Computed values

triclinic Ga3Fe5O12 (P1)
functional: GGA-PBE
net magnetization: 0.00 Bohr magnetons per atom

orthorhombic PtCaSr (Pnma)
functional: r²SCAN
net magnetization: 0.00 Bohr magnetons per atom

RbTmO2 (R-3m)
functional: r²SCAN
remark: 4f moments left out
net magnetization: 0.00 Bohr magnetons per atom

monoclinic Pd3SeS3Cl2 (Cm)
functional: r²SCAN
net magnetization: 0.00 Bohr magnetons per atom

cubic MnCo2Se4 (Fd-3m)
functional: r²SCAN
net magnetization: 0.00 Bohr magnetons per atom

tetragonal AuPd (I41/amd)
functional: r²SCAN
net magnetization: 0.00 Bohr magnetons per atom

orthorhombic HgRbCs2F5 (Pmc21)
functional: r²SCAN
net magnetization: 0.00 Bohr magnetons per atom

Sr3FeO5 (Immm)
functional: r2SCAN+U
remark: the magnetic order is undecided
net magnetization: 0.44 Bohr magnetons per atom

cubic CuLiO2 (Fd-3m)
functional: r²SCAN
net magnetization: 0.50 Bohr magnetons per atom

Ba4NI2Cl3 (C2)
functional: r²SCAN
net magnetization: 0.00 Bohr magnetons per atom

trigonal FeZnS2 (P3m1)
functional: r²SCAN
net magnetization: 0.00 Bohr magnetons per atom

NaMgCoH6 (F-43m)
functional: GGA-PBE
net magnetization: 0.00 Bohr magnetons per atom